Simulation summary

DFT-r2SCAN predicts that PbMg3SeTe3 in Pmm2 has a volume of 35.0 Å³ per atom.